Computed values

According to r2SCAN meta-GGA, the ZrNi$_4$As$_2$(2 1 1) surface (space group #136) (Ni termination above NiAs) has a displacement of surface nickel atoms away from the middle of the slab of -0.22 Å.

At the r2SCAN meta-GGA level, the (001) surface of SmRuSi (space group P4/nmm) (ending in Sm over Si) shows a displacement of surface samarium atoms away from the middle of the slab of -0.07 Å.

At the r2SCAN meta-GGA level, the (001) surface of CuCd2InS4 (space group I-42m) (ending in half a plane of Cd over 2 S) shows a displacement of surface cadmium atoms away from the middle of the slab of -1.16 Å.

At the r2SCAN+U level, the (10-14) surface of La2CoMnO6 (space group R-3) (ending in O over O and La2CoMnO2) shows a displacement of surface oxygen atoms away from the middle of the slab of -0.25 Å.